{"formula": "W2ZnLa2Sr2O12", "sg": "R-3m, No. 166", "xc": "PET-OMat-S (machine-learned potential)", "volume [Å3/atom]": 13.3}
{"formula": "C7H10NO5P", "sg": "P-1, No. 2", "xc": "N12", "remark": "doubtful", "orientationally averaged effective hole mass (harmonic average) [mₑ]": 2.737}
{"formula": "GaAlS2Se", "sg": "Cm, No. 8", "xc": "r²SCAN", "⟨d⟩ from the Al site to its 4 NNs [Å]": 2.302}
{"formula": "ordered Zr0.75Ti0.25O2", "sg": "I-42m, No. 121", "case": "(001) plane strained biaxially by -0.8%", "xc": "GGA-PBEsol", "remark": "doubtful", "effective mass of electrons [mₑ]": 2.94}
{"formula": "AlHfGe", "sg": "Cmcm, No. 63", "case": "(001) plane strained biaxially by -1.5%", "xc": "r²SCAN", "lattice parameter a [Å]": 3.784, "unit-cell parameter b [Å]": 14.23, "lattice constant c [Å]": 3.876, "ρ [g/cm^3]": 8.851, "mean nearest-neighbour (NN) spacing [Å]": 2.717, "shortest Hf nearest-neighbour distance [Å]": 2.721}
{"formula": "Ni4Co3", "sg": "I4/mmm, No. 139", "xc": "r²SCAN", "magnetic moment [μ_B/atom]": 1.17}
{"formula": "ordered Hg0.5Zn0.5Te", "sg": "P6_3mc, No. 186", "xc": "WC", "E_f [eV/atom]": -0.26}
{"formula": "Ni2GeO4", "sg": "Fd-3m, No. 227", "case": "at 7.5 GPa", "xc": "WC", "magnetic moment [μ_B/atom]": 0.57}
{"formula": "PdKF6", "sg": "R-3m, No. 166", "case": "-2.4% [1-100] uniaxial strain", "xc": "GGA-PBEsol", "volume [Å3/atom]": 14.5}
{"formula": "ordered Zr0.5Ti0.5NiSi", "sg": "P-4m2, No. 115", "xc": "GGA-PBEsol", "remark": "doubtful", "orientationally averaged effective hole mass (harmonic average) [mₑ]": 0.998}
{"formula": "HFeOSe", "sg": "Pm, No. 6", "case": "(010) plane strained biaxially by -1%", "xc": "r²SCAN", "remark": "doubtful", "spin polarisation near the Fermi level [%]": 12.22}
{"formula": "HgCd5O6", "sg": "C2/m, No. 12", "case": "+1.6% (001) biaxial strain, out-of-plane dimension fixed", "xc": "GGA-PBEsol", "average DOS within approximately ±0.4 eV of the Fermi level [states/eV per atom]": 0.309, "strain energy Es [meV atom⁻¹]": 6.038, "half-trace of the in-plane stress tensor (compression negative) [GPa]": 4.655}
{"formula": "ordered Mg0.5Cd0.5GeO2", "sg": "Pmm2, No. 25", "xc": "MACE-MPA-0 (machine-learned potential)", "E_f [eV/atom]": -1.45}
{"formula": "pyrite-type GeN2", "sg": "Pa-3", "case": "+0.5% biaxial strain in the (001) plane", "xc": "HSE06", "calculated Eg [eV]": 3.76}
{"formula": "Mg2NiAl", "sg": "P63/mmc", "case": "+1.5% uniaxial strain along [1-100], other dimensions held", "xc": "r²SCAN", "average DOS within approximately ±0.2 eV of the Fermi level [states/eV per atom]": 0.342, "strain energy Es [meV atom⁻¹]": 1.665, "applied uniaxial stress (σ > 0 for tension) [GPa]": 2.038}
{"formula": "InAgSr6", "sg": "I4/mmm, No. 139", "case": "uniaxial [110] strain of +1.5%, laterally clamped", "xc": "GGA-PBEsol", "average DOS within approximately ±0.2 eV of the Fermi level [states/eV per atom]": 0.947, "strain energy Es [meV atom⁻¹]": 0.775, "applied uniaxial stress (σ > 0 for tension) [GPa]": 0.485}
{"formula": "FeV2", "sg": "P-3m1, No. 164", "xc": "r2SCAN-L", "average DOS within approximately ±0.2 eV of the Fermi level [states/eV per atom]": 0.523}
{"formula": "IrW", "sg": "Cmmm, No. 65", "case": "shear strain of +3% between the [001] and [100] directions", "xc": "GGA-PBEsol", "average DOS within approximately ±0.2 eV of the Fermi level [states/eV per atom]": 0.720, "mean Fermi velocity ⟨vF⟩ [10⁵ m/s]": 4.358, "strain energy Es [meV atom⁻¹]": 7.467, "shearing stress [GPa]": 5.334}
{"formula": "LaYCu2O4", "sg": "P-3m1", "xc": "SevenNet-l3i5 (machine-learned potential)", "volume [Å3/atom]": 17.1}
{"formula": "ZrCaP2O8", "sg": "C2/m, No. 12", "xc": "HSE06", "remark": "doubtful", "orientationally averaged effective hole mass (harmonic average) [mₑ]": 4.942}
{"formula": "Cr2MoC", "sg": "Cmcm, No. 63", "case": "+0.75% [100] uniaxial strain", "xc": "r²SCAN", "volume [Å3/atom]": 10.5}
{"formula": "Cu2AgPt", "sg": "P2/m, No. 10", "xc": "HSE06", "average DOS within approximately ±0.2 eV of the Fermi level [states/eV per atom]": 0.227, "mean Fermi velocity ⟨vF⟩ [10⁵ m/s]": 10.77}
{"formula": "Ni2Pt3Co2", "sg": "R3m, No. 160", "xc": "MACE-MPA-0 (machine-learned potential)", "E_f [eV/atom]": 0.02}
{"formula": "InSn2Sb3", "sg": "Cmcm", "xc": "PET-OMat-S (machine-learned potential)", "E_f [eV/atom]": 0.01}
{"formula": "Sn6AgPt", "sg": "R-3, No. 148", "xc": "PET-OMAD-S (machine-learned potential)", "polycrystalline shear modulus in the Voigt-Reuss-Hill approximation [GPa]": 10.57, "E_Hill [GPa]": 29.99, "single-crystal elastic constant C11 [GPa]": 88.08, "single-crystal elastic constant C12 [GPa]": 60.34, "single-crystal elastic constant C13 [GPa]": 55.76, "single-crystal elastic constant C33 [GPa]": 60.07}
{"formula": "Sc6RuSe2", "sg": "P-62m", "xc": "r²SCAN", "average DOS within approximately ±0.2 eV of the Fermi level [states/eV per atom]": 0.913}
{"formula": "Zr2SeS", "sg": "Ama2", "xc": "optB88-vdW", "remark": "doubtful: it includes the strain energy of another functional's geometry", "energy relative to the ordered Imma structure [meV atom⁻¹]": -10.36}
{"formula": "Sn2AgCo", "sg": "P-3m1, No. 164", "case": "in the unit cell of CoCuSn2", "xc": "WC", "average DOS within approximately ±0.2 eV of the Fermi level [states/eV per atom]": 0.556, "mean Fermi velocity ⟨vF⟩ [10⁵ m/s]": 6.241}
{"formula": "Al8PtHgGd2Ge4", "sg": "C2/m, No. 12", "xc": "GGA-PBEsol", "ρ [g/cm^3]": 6.380, "mean nearest-neighbour (NN) spacing [Å]": 2.587, "lattice parameter a [Å]": 20.70, "unit-cell parameter b [Å]": 4.205, "lattice constant c [Å]": 7.329, "cell angle beta (conventional cell) [°]": 96.87}
{"formula": "SO3", "sg": "Ama2", "xc": "r2SCAN+rVV10", "effective mass of electrons [mₑ]": 0.75}
{"formula": "PtV3B4", "sg": "Pmmm, No. 47", "xc": "GGA-PBEsol", "volume [Å3/atom]": 9.3}
{"formula": "NiAs-type BeTe", "case": "at 20 GPa", "xc": "HSE06", "average DOS within approximately ±0.2 eV of the Fermi level [states/eV per atom]": 0.104}